Computed values

We ran B3LYP-D4/C-PCM with no outer waters on [Cu(C2H3O2)3(H2O)2]− in water (square pyramidal, doublet, ligand bound by 3 carboxyl O; ligand, in any protonation state: acetate) and found that its O-H bond length of the most positive H is 0.969 Å, its zero-point energy is 528.2 kJ/mol and its coordination number of Cu is 5. We ran B3LYP-D4/C-PCM with no outer waters on the dication [Bi(C2HO4)(H2O)6]²⁺ in water (dodecahedral, singlet, ligand bound by 2 carboxyl O, protonated at carboxyl O; ligand, in any protonation state: oxalate) and found that its O-H bond length of the most positive H is 0.983 Å, its zero-point energy is 478.7 kJ/mol and its coordination number of Bi is 8. When aqueous-phase [As(H2PO4)2(OH)] (trigonal pyramidal, singlet, ligand bound by 2 phosphoryl O, protonated at phosphoryl O ×4; ligand, in any protonation state: phosphate) is calculated with B3LYP-D4/C-PCM with no outer waters, the O-H bond length of the most positive H is 0.975 Å, the zero-point energy is 240.7 kJ/mol and the coordination number of As is 3. When aqueous-phase [Cd(C2H4NO2)(OH)(H2O)4] (octahedral, singlet, ligand bound by 1 amine N; ligand, in any protonation state: glycinate) is calculated with B3LYP-D4/C-PCM with no outer waters, the O-H bond length of the most positive H is 0.971 Å, the zero-point energy is 465.0 kJ/mol and the coordination number of Cd is 6. When [TiCl4(H2O)2]− in water (octahedral coordination, spin doublet) is calculated with B3LYP-D4/C-PCM with no outer waters, the O-H bond length of the most positive H is 0.972 Å, the zero-point energy is 139.8 kJ/mol and the coordination number of Ti is 6. We ran B3LYP-D4/C-PCM with no outer waters on the dication [Co(C2H7O7P2)(H2O)4]²⁺ in water (octahedral, singlet, ligand bound by 2 phosphoryl O, protonated at alcohol O and phosphoryl O ×3; ligand, in any protonation state: 1-hydroxyethane-1,1-diphosphonate) and found that its O-H bond length of the most positive H is 0.976 Å, its zero-point energy is 592.4 kJ/mol and its coordination number of Co is 6. We ran B3LYP-D4/C-PCM with no outer waters on the dication [Ce(C2H5NO2)2(OH)2(H2O)4]²⁺ in water (dodecahedral, singlet, ligand bound by 2 carboxyl O, protonated at amine N ×2; ligand, in any protonation state: glycinate) and found that its O-H bond length of the most positive H is 0.971 Å, its zero-point energy is 756.3 kJ/mol and its coordination number of Ce is 8. We ran B3LYP-D4/C-PCM with no outer waters on [Bi(C2H3O2)(OH)(H2O)4]+ in aqueous media (pentagonal pyramidal, singlet, ligand bound by 1 carboxyl O; ligand, in any protonation state: acetate) and found that its O-H bond length of the most positive H is 0.972 Å, its zero-point energy is 417.4 kJ/mol and its coordination number of Bi is 6.